Simulation summary

Q: What does r²SCAN+U give for Sr2DyMoO6 [No. 14]?
A: The ΔE_f is -3.09 eV atom⁻¹.

Q: What does r²SCAN give for CdZnO2 [No. 115]?
A: The ΔE_f is -1.37 eV atom⁻¹.

Task: estimate the r²SCAN+rVV10 result for CsSmS2 [R-3m].
Answer: ΔE_f -2.15 eV atom⁻¹

Task: estimate the r²SCAN+rVV10 result for CuHg2AlTe4 [Pmn21].
Answer: ΔE_f -0.27 eV atom⁻¹

Task: estimate the r²SCAN result for strontium metatantalate [No. 123].
Answer: ΔE_f -3.27 eV atom⁻¹

Task: estimate the r²SCAN result for DyBi2O4Br [No. 123].
Answer: ΔE_f -2.19 eV atom⁻¹

Q: What does r²SCAN give for MgGe(SO4)3 [No. 161]?
A: The ΔE_f is -1.66 eV atom⁻¹.

Task: estimate the r²SCAN+rVV10 result for Ge2Sb2Se5 [No. 164].
Answer: ΔE_f -0.20 eV atom⁻¹

Task: estimate the r²SCAN result for columbite titanium(IV) oxide.
Answer: ΔE_f -3.32 eV atom⁻¹
Experimentally, TiO2 (phase not stated) has a formation enthalpy of -944.7 kJ/mol (298 K).

Q: What does r²SCAN give for Bi2Mg4O9 [P-3c1]?
A: The ΔE_f is -2.04 eV atom⁻¹.

Task: estimate the r²SCAN result for CeNiGe [P63/mmc].
Answer: ΔE_f -0.75 eV atom⁻¹

Task: estimate the r²SCAN+U result for Ti3NbO8 [No. 12].
Answer: ΔE_f -3.20 eV atom⁻¹

Task: estimate the r²SCAN result for indium titanate [No. 63].
Answer: ΔE_f -2.34 eV atom⁻¹

Q: What does r²SCAN give for Ni2FeSe4 [C2/m]?
A: The ΔE_f is -0.34 eV atom⁻¹.

Q: What does r²SCAN+rVV10 give for BaCdSbF [No. 129]?
A: The ΔE_f is -2.05 eV atom⁻¹.

Q: What does r²SCAN+U give for AgNiGaF6 [No. 163]?
A: The ΔE_f is -2.32 eV atom⁻¹.

Q: What does r²SCAN+U+rVV10 give for CdI2-type cobaltous iodide?
A: The ΔE_f is -0.28 eV atom⁻¹.
Measurements on it find a formation enthalpy of -88.7 kJ/mol (298 K).

Q: What does r²SCAN give for BaSrF4 [No. 141]?
A: The ΔE_f is -4.20 eV atom⁻¹.

Task: estimate the r²SCAN result for SrZr(AsO4)2 [No. 12].
Answer: ΔE_f -2.37 eV atom⁻¹

Q: What does r²SCAN give for Mg2B25 [No. 118]?
A: The ΔE_f is -0.10 eV atom⁻¹.

Q: What does r²SCAN+rVV10 give for AgIn3Se5 [No. 1]?
A: The ΔE_f is -0.60 eV atom⁻¹.

Q: What does r²SCAN give for Na4Al3Si3O12I [No. 218]?
A: The ΔE_f is -2.87 eV atom⁻¹.

Task: estimate the r²SCAN result for Ruddlesden-Popper barium orthoplumbate [No. 139].
Answer: ΔE_f -2.22 eV atom⁻¹

Task: estimate the r²SCAN+rVV10 result for Cd4Te2SeS [No. 121].
Answer: ΔE_f -0.61 eV atom⁻¹